- LuScTaNbO$_8$ (space group P2): MACE-MPA-0 (machine-learned potential) shear modulus (Hill average) 60.57 GPa, Young's modulus (Hill average) 160.5 GPa, highest zone-centre vibration of the computed cell 784.5 cm⁻¹, energy of mixing from Sc2TaNbO8 and Lu2TaNbO8 in the P2 structure 2.879 meV/atom, Poisson's ratio (Hill average) 0.325, longitudinal speed of sound in a polycrystal 5.800 km/s